Computed values

Task: estimate the rev-vdW-DF2 result for BHOC(CH3)(CHC(CH3)(O)) on Mo(110).
Answer: d_min(B–Mo), adsorbate B to surface Mo 2.17 Å, d_min(H–Mo), adsorbate H to surface Mo 1.89 Å, d_min(C–Mo), adsorbate C to surface Mo 2.21 Å, d_min(O–Mo), adsorbate O to surface Mo 2.10 Å, B–H bond length in the adsorbate 1.31 Å and B–O bond length in the adsorbate 1.38 Å